Computed values

ThBi (Pm-3m) / r2SCAN+rVV10 / colour CIELAB (L*) 78 / colour CIELAB (a*) -1 / colour CIELAB (b*) -5 / colour CIELAB (C*) 5